compound  symmetry  functional  ε_elec from r2SCAN
cubic Cs3TaS4  I-43m  r²SCAN  3.42
triclinic Y2B4O8(C2O4)  P-1  r²SCAN  2.76
tetragonal RbLu(O2)2  I-42d  r²SCAN  2.80
orthorhombic CsHgOBr  Cmcm  r²SCAN  3.51